DFT results

Ni2PdSe4 (Fd-3m) was studied in HSE, where its sizes of the largest moments within atomic spheres (Ni) equals 0.87 μB, its sizes of the largest moments within atomic spheres (Pd) equals 0.37 μB and its sizes of the largest moments within atomic spheres (Se) equals 0.13 μB.
LaNiF5 (C2/c) was studied in HSE, where its sizes of the largest moments within atomic spheres (Ni) equals 1.75 μB.